Simulation summary

We ran r²SCAN+rVV10 on Rb3KAu2Bi2 (Pm) and found that its V_zz(Au) is -44.3 ×10²¹ V/m² and its EFG asymmetry (Au) is 0.08.
We ran r²SCAN+rVV10 shifted to the HSE06 gap on Cs2CoCrS4 (Fddd) and found that its refractive index in the long-wavelength limit is 2.50, its optical dielectric constant is 6.41, its refractive index n (λ = 589 nm) is 2.31, its Δn (long-wavelength limit) is 0.875, its Δn at 589 nm is 0.532 and its direct absorption edge (α = 1 μm⁻¹) is 1.17 eV.
We ran r²SCAN+rVV10 on Ac2IrBr (R-3m) and found that its V_zz(Ac) is -1.31 ×10²¹ V/m², its V_zz(Ir) is -11.9 ×10²¹ V/m², its EFG asymmetry (Ir) is 0.00, its Ir quadrupolar coupling constant C_Q (absolute value) is 234 MHz and its highest Ir NQR frequency is 117 MHz.
When Co2B (Pnma) is calculated with r²SCAN+SOC, the anisotropy constant K is 0.73 MJ/m³, the E_MAE is 0.059 meV per magnetic atom, the μ₀H_K is 1.9 T, the dimensionless magnetic hardness (κ) is 0.97 and the theoretical maximum energy product is 192 kJ/m³.
Experimentally, Nb (Im-3m) has a shear modulus of 37 GPa and a Young's modulus of 103.07 GPa (298 K, quasi-isotropic). We ran optB88-vdW on Nb (Im-3m) and found that its rigidity modulus μ of the isotropic aggregate is 19.7 GPa and its E (polycrystalline average) is 56.8 GPa.
We ran r²SCAN+rVV10 shifted to the HSE06 gap on C19H16F4O (P-1) and found that its Abbe coefficient is 10.
We ran r²SCAN+rVV10 on Ba2HgBr6 (P21/c) and found that its V_zz(Hg) is -22.2 ×10²¹ V/m² and its EFG asymmetry (Hg) is 0.57.
We ran r²SCAN on the 193Ir Mössbauer spectrum of Y3Ni8Ir (R-3m) and found that its quadrupole splitting (QS) at the Ir site is -3.94 mm/s, its V_zz(Ir) is -25.6 ×10²¹ V/m² and its EFG asymmetry (Ir) is 0.00.
When the BiPO4(10-10)/BPO4(100) heterojunction is calculated with r²SCAN+rVV10 with HSE06 band edges, the VBO (BiPO4 relative to BPO4) is 1.86 eV and the CBO (BiPO4 relative to BPO4) is -2.87 eV.
We ran r²SCAN with HSE06 band edges on a substitutional niobium impurity at the zirconium site (Nb_Zr) in Zr3O3N2 (Cmcm) (site 8f at 0 0.14 0.56, in the growth that favours it most) (remark: further charges may be stable) and found that its formation energy with the Fermi level at midgap is 0.34 eV.
We ran r²SCAN with HSE06 band edges on a substitutional manganese impurity at the zinc site (Mn_Zn) in Zn4Se3S (P-43m) (in the growth that favours it most) and found that its formation energy with the Fermi level at midgap is 0.18 eV.
When Mn on In's site in Ba2BiInSe5 (Cmc21) (in the growth that favours it most) is calculated with r²SCAN+rVV10 with HSE06 band edges, the formation energy with the Fermi level at midgap is 0.05 eV.